DFT (PBEsol) predicts that the band of the umbrella of CH3 bonded to C (mixed with the bend of CH bonded to two C and O; 5 modes per cell) at the reacting site after the step O-SiMe3* + [AlMe2(OiPr)]2 → O-Al2Me3(OiPr)2* + SiMe4 (earlier: SiMe3(NMe2) binds at O-H and loses NMe2 as HNMe2) on hydroxylated α-cristobalite SiO₂(101) (single silanols, 4.9 OH/nm²) (1.6 nm² cell) (remark: such values missed their lab check in r2SCAN+rVV10; the product may have lower forms) has an intensity-weighted harmonic frequency ΣI_iω_i/ΣI_i of 1339 cm-1.